Computed values

isolated Cr adatom at the B-type step (triangular microfacet) on Ag(111) by transition-state theory on r²SCAN+rVV10 (remark: this method missed its lab check on barriers; only a scale, as the barrier is under 3 kT) -> terrace hopping rate per path at 25 °C 3.7e+11 s⁻¹, terrace hopping rate per path at 100 °C 4.9e+11 s⁻¹, terrace hopping rate per path at 250 °C 6.9e+11 s⁻¹, terrace hopping rate per path at 400 °C 8.3e+11 s⁻¹
freestanding (101)-oriented Hf<sub>0.5</sub>Zr<sub>0.5</sub>O<sub>2</sub> thin film 8 cation layers thick, cut from the ferroelectric orthorhombic Pca2_1 phase, polar axis c, Hf and Zr in alternate planes, with 1 × (3 O replaced by 2 N) on each face per 37 Å² cell, faces named by its polarization as cut by one-shot HSE06 on r²SCAN+rVV10 orbitals and geometries (remark: not checked against measurements; the film left that phase as it relaxed, and what it became depends on the search; the bare film is only metastable) -> energy of the substituted film plus released H<sub>2</sub>O minus that of the bare film plus consumed NH<sub>3</sub>, per 3 O replaced by 2 N 3.542 eV
hydroxylated monoclinic ZrO<sub>2</sub>(-111) surface (4.5 bridging OH/nm²), B atom (in BCl2; bonded to 2 Cl, and to 2 O of the surface) of the adsorbed product of the step O-H* + BCl3 → O-BCl2* + HCl, adsorbate coverage of 0.75 per nm² by r²SCAN ΔSCF on r²SCAN+rVV10 geometries (remark: its lab check passed, but had no case like this; the product may have lower forms) -> binding energy E<sub>b</sub> of the boron 1s level with respect to the vacuum level of the surface without adsorbates (calibrated to one measured line) 196.91 eV
clean c-TaN(100) with a distorted structure, Cl atom (in Cl2In; bonded to In, and to Ta of the surface; one of 2 alike) of reacted InCl3 (split into Cl2In (on Ta) and Cl (on Ta)), adsorbate coverage of 0.65 per nm² by PBEsol ΔSCF on r²SCAN+rVV10 geometries (remark: not checked against measurements; the thin slab distorts; the surface is metastable, as it has a lower form; the slab is probably too thin, so it may be 0.4 eV off; other products may be lower) -> BE(Cl 2p3/2) + Φ(adsorbate-free surface) − BE(Cl 2p3/2, Cl bonded to In in InCl<sub>3</sub> gas) -3.74 eV
InAs (F-43m) with N on 3.12% of the As sites (5.6×10²⁰ cm⁻³), periodic array of neutral dopants, at the undoped r2SCAN+rVV10 lattice, no spin-orbit coupling by TASK on r²SCAN geometries (remark: the same calculation in HSE06 missed its lab check) -> calculated change in E<sub>g</sub> with doping (host-like valence edge to host-like conduction edge) -0.320 eV
amorphous InGaZnO<sub>4</sub> generated with a cooling rate of 270 K/ps, O atom (bonded to 1 In, 2 Ga and 1 Zn; to 1 In and 2 Ga without the defect; 3.91 Å from the defect) at an O vacancy with one H 3.5 Å away (charge -1; as H on metal; the missing O was bonded to 1 In and 3 Zn; the metals nearest to the vacant site are In at 1.6 Å, In at 1.8 Å, Zn at 2.0 Å, Zn at 3.6 Å and In at 3.9 Å) by r2SCAN meta-GGA (remark: not checked against measurements; a learned potential made the glass; metals trap two of the electrons, and in HSE06 such forms are almost never as stable as charge +1; includes a lasting rearrangement of the glass; without the cell's charged background, about 0.2 eV higher per unit of positive charge; with the core hole its sign may differ) -> initial-state O 1s binding energy relative to the average for oxygen in the defect-free film 0.30 eV, initial-state O 1s core-level binding energy shift relative to the same atom in the defect-free structure -0.03 eV
bare Rh(111), reaction Cl* + SiMe3* → SiMe3Cl (ligand's removal by a reducing agent's fragment; following SiMe3Cl → SiMe3* + Cl*; the grafted Si is bonded to one Rh of the surface), 0.99 nm² cell by r²SCAN+rVV10 (remark: r2SCAN+rVV10's magnetism here may be an artefact) -> TS distance between the Si and Cl atoms that become bonded 2.42 angstrom, R(Si-Rh) in the transition-state geometry, bond broken 3.97 angstrom, length of the shortest of 3 scissile Cl–Rh bonds in the TS geometry 2.45 angstrom, length of the longest of 3 scissile Cl–Rh bonds in the TS geometry 4.52 angstrom, minimum possible magnitude of the imaginary frequency at the saddle point 169 cm-1
second transition state in the aqueous cleavage of the Si-C bond of SiF3-CH2F (a cluster model of a low-k film, as made or after a plasma) by F⁻, 3 further explicit waters, etchant at 1 mol/L, associative path; at this point: Si-O forms by B3LYP-D4/C-PCM -> Si–C distance to the leaving group 1.905 angstrom, imag. freq. (abs. value) 69 cm-1, Si···O distance for the bond being formed 2.787 angstrom, angle between the incoming and leaving groups at the reaction center 77 °
InAl3P4 (space group P-43m), Mo on In's site, an ordered alloy by HSE06 hybrid DFT -> E<sub>ZPL</sub> (hole capture, initial charge 0) 1.36 eV, lattice reorganization energy λ (h⁺ capture, initial q = 0) 0.23 eV, mean phonon energy of the q → q + 1 hole-capture transition with q = 0 41 meV, lower bound on the Huang–Rhys factor S for hole capture in charge state 0 5.7, ΔE<sub>b</sub> (classical, nonradiative hole capture, q = 0) 1.36 eV, peak emission energy E<sub>em</sub> for hole capture at charge 0 (if radiative) 1.12 eV
Al(CH3CH(CH2)CH3)2(hfac) adsorbed on Al/Cu-terminated θ-CuAl2(101), hfac: hexafluoroacetylacetonate by optB88-vdW//rev-vdW-DF2 (remark: the same calculation in rev-vdW-DF2 missed its lab check on binding energies; the surface itself rearranges) -> Gibbs adsorption energy within the harmonic approximation at 200 °C and 10 Pa -0.58 eV, Gibbs adsorption energy within the harmonic approximation at 300 °C and 10 Pa -0.25 eV, Gibbs adsorption energy within the harmonic approximation at 400 °C and 10 Pa 0.08 eV
bare (110)-oriented Mo, band of the antisymmetric deformation of CH3 bonded to two Mo and Pt (the lower in wavenumber of 2 such; one mode per cell) at the reacting site after the step Pt(MeCp)Me3 → Pt(MeCp)Me2* + Me*, 1.1 nm² surface cell by rev-vdW-DF2 (remark: not checked against measurements; other bonds also changed, which the equation doesn't show; the product may have lower forms) -> absolute IR intensity A per cell (E-field perpendicular to the surface) 0.6 km/mol
amorphous ternary oxide containing indium and zinc in a mole ratio of 2 to 1, In atom (bonded to 6 O; to 5 O without the defect; 2.76 Å from the defect) at interstitial H (charge -1; as a hydroxyl; nearest metals In at 2.6 Å, In at 2.8 Å, In at 2.8 Å, In at 2.8 Å and In at 3.2 Å) by HSE06 on r²SCAN geometries (remark: such values missed their lab check, which had only other elements; a learned potential made the glass; it may ionize in a larger cell; metals trap two of the electrons, and in HSE06 such forms are almost never as stable as charge +1; includes a lasting rearrangement of the glass; the sign means little, as η is near 1) -> quadrupole coupling constant C_Q of ¹¹⁵In -118 MHz
amorphous mixed oxide of indium, gallium and zinc in the atomic proportions 4:1:1, In atom (bonded to 6 O; 3.29 Å from the defect) at an O vacancy with one H 4.1 Å away (charge -1; as H on metal; the missing O was bonded to 3 In and 1 Ga; the metals nearest to the vacant site are In at 1.6 Å, In at 1.7 Å, In at 2.5 Å, In at 3.3 Å and In at 3.4 Å) by r2SCAN meta-GGA (remark: not checked against measurements; a learned potential made the glass; it may ionize in a larger cell; metals trap two of the electrons, and in HSE06 such forms are almost never as stable as charge +1; without the cell's charged background, about 0.2 eV higher per unit of positive charge; with the core hole its sign may differ) -> initial-state In 1s binding energy relative to the average for indium in the defect-free film 0.03 eV, initial-state In 1s core-level binding energy shift relative to the same atom in the defect-free structure -0.40 eV
the gas-phase ligand exchange MoCp2Cl2 + Si2H6 → MoHCp2Cl + SiH3SiH2Cl by ωB97X-D3(BJ) -> length of the new silicon–chlorine bond in the second reaction product 2.06 angstrom, BO_Mayer(Si–Cl) of the new bond in product 2 1.11, Hirshfeld charge of the reaction-site Si atom in the second product 0.25 e
amorphous mixed oxide of indium, gallium and zinc in the atomic proportions 2:1:2, O atom (bonded to 1 In, 1 Ga and 2 Zn; 3.71 Å from the defect) at an O vacancy holding one H (charge +1; as H on metal; the missing O was bonded to 2 In and 1 Zn; nearest metals In at 2.0 Å, Zn at 2.1 Å, In at 2.1 Å, Zn at 2.9 Å and Ga at 3.6 Å) by r2SCAN meta-GGA (remark: not checked against measurements; a learned potential made the glass; without the cell's charged background, about 0.2 eV higher per unit of positive charge; with the core hole its sign may differ) -> initial-state O 1s binding energy relative to the average for oxygen in the defect-free film 0.37 eV, initial-state O 1s core-level binding energy shift relative to the same atom in the defect-free structure 0.07 eV
MoSi<sub>2</sub>, surface step with line direction [1-10] on the (110) plane, C11b, vicinal (3 3 -2), L<sub>terrace</sub> = 11.7 Å, single-height unreconstructed step, PBEsol ground-state termination at intermediate chemical potentials, minimum coordination 5 on Si, Δn(Si) = +1 per period relative to crystal and terraces by DFT (PBEsol) (remark: such dipoles came out smaller than the few measured ones) -> step dipole moment per repeat unit (positive when it reduces the work function) -0.113 D
zero-bias junction of FE Hf<sub>0.5</sub>Zr<sub>0.5</sub>O<sub>2</sub>(001) (Pca2_1) with Ti-terminated TiN(111) on both sides, 8-cation-layer ordered-alloy film, NaCl-type TiN coherently strained to it, single domain, atomically abrupt interfaces, cubic fluorite as the polarization reference by RPBE on r²SCAN+rVV10 geometries (remark: not checked against measurements; the film became distorted at an interface) -> internal electric field along the film normal (positive along the polarization) -2.9 MV/cm
clean m-HfO<sub>2</sub>(001), C atom (bonded to 2 H, C and Al; one of 2 alike) of intact adsorbed AlEt3, adsorbate coverage of 0.95 per nm² by PBEsol ΔSCF on r²SCAN+rVV10 geometries (remark: its lab check passed, but had no case like this; the surface is metastable, as it has a lower form; at best metastable, as a reacted form is lower) -> binding energy E<sub>b</sub> of the carbon 1s level with respect to the vacuum level of the surface without adsorbates (calibrated to one measured line) 288.83 eV
(0001) surface of GaN, three quarters of its topmost gallium atoms capped by NH<sub>2</sub> and the remainder by NH<sub>3</sub>, following adsorption of 1.9 HF per square nanometer, removal of one surface atom as NH3(g), 1.05 nm² supercell by RPBE//r²SCAN+rVV10 (remark: not checked against measurements; an upper bound; the polar slab has an unscreened field) -> energy required for removal at the least strongly held site found, any ligands being taken from the surface 0.01 eV
hexagonal La2O3 (space group P-3m1), Zn on La's site, charge -2, spin 1/2, about Cs symmetry, nucleus: La with 7 O at 2.38 to 2.82 Å, 3.73 Å from the atom with the most spin, mean of 3 alike by HSE06 hybrid DFT (remark: this charge is never the stable one; the isotropic part lacks core polarization) -> eigenvalue of the ¹³⁹La hyperfine interaction tensor with the smallest absolute value 28.9 MHz, lanthanum-139 principal hyperfine constant A<sub>2</sub> (second largest in magnitude) 29.2 MHz, largest-magnitude principal value of the ¹³⁹La hyperfine tensor 44.0 MHz
single Ni adatom on the uncovered wurtzite ZnO(10-10) surface, no reaction with the surface by r²SCAN+rVV10 (remark: this method missed its lab check; the intact adatom is only metastable) -> energy required to remove the adatom from the surface to vacuum as a free atom 2.56 eV
hydrolysis of the Si–Ge bond in the SiGe cluster model Si(OH)F<sub>2</sub>-GeH<sub>3</sub> by H2O in aqueous solution, extra explicit H2O: 3, medium: pure water, mechanism: associative by r²SCAN-D4/SMD//B3LYP-D4 (remark: this method missed its lab check; ωB97M-V's barriers for Ge and SiGe are far above those from measured etch rates) -> activation free energy at 25 °C (largest rise from the reactants or any earlier minimum) 58.0 kJ mol⁻¹, lg(k/s⁻¹) per bond from Eyring theory in pure H2O at 25 °C 2.6
α-Al<sub>2</sub>O<sub>3</sub> (space group R-3c), O monovacancy complexed with a Ga-on-Al substitution, net magnetization 1 μB (q = +1), 0 μB (q = 0) by DD-r²SCAN (remark: one charge is never the lowest (negative U)) -> mass-weighted lattice relaxation ΔQ between the +1 and 0 charge states 4.15 amu^½ Å, largest shift in atomic position between the relaxed +1 and 0 charge states 0.47 angstrom
amorphous mixed oxide of indium, gallium and zinc in the atomic proportions 2:1:3, In atom (bonded to 5 O and 1 H; to 6 O without the defect; 2.16 Å from the defect) at an O vacancy holding one H (charge +1; as H on metal; the missing O was bonded to 2 In, 1 Ga and 1 Zn; nearest metals Ga at 1.7 Å, In at 2.2 Å, In at 2.5 Å, Zn at 2.5 Å and Ga at 3.2 Å) by HSE06 on r²SCAN geometries (remark: such values missed their lab check, which had only other elements; a learned potential made the glass) -> quadrupole coupling constant C_Q of ¹¹⁵In -231 MHz